First-principles data

compound; symmetry; case; functional; remark; result
Ta3Nb2TiC6; P-1; -; DFT-HSE06; -; density of states N(E) averaged over approximately EF ± 0.4 eV 0.280 states/eV per atom
Y3Cu; P4/mmm; copper-site gold, 25% Au doping; r²SCAN+SOC; -; density of states N(E) averaged over approximately EF ± 0.4 eV 1.276 states/eV per atom
Ta4Ru5Zn; P4/mmm; neutral Zn vacancy, 40-atom cell; DFT-r2SCAN; -; density of states N(E) averaged over approximately EF ± 0.4 eV 0.775 states/eV per atom
Ca2RhPt3Ga4; P-4m2; -; GAM; -; density of states N(E) averaged over approximately EF ± 0.4 eV 0.407 states/eV per atom
Y2GaSnGe; P21/m; gallium-site aluminum, 1 out of 6; DFT-HSE06; -; density of states N(E) averaged over approximately EF ± 0.4 eV 0.411 states/eV per atom
ordered Y4Ge2.5Sn0.5; I-4; neutral tin on the germanium site (site 1 of 2), 28-atom host supercell; DFT-PBEsol; -; density of states N(E) averaged over approximately EF ± 0.4 eV 0.448 states/eV per atom
CePtAl4Ge2; R-3m; -; DFT-r2SCAN; doubtful: the cell isn't fully relaxed; "density of states N(E) averaged over approximately EF ± 0.4 eV 0.610 states/eV per atom; spin polarisation of the electronic states near the Fermi level 65.64 %; largest local magnetic moment (spin contribution) 0.929 μB"
NbIrNi4; F-43m; neutral Nb-on-Ir antisite, 24-atom cell; HSE03; -; density of states N(E) averaged over approximately EF ± 0.4 eV 0.753 states/eV per atom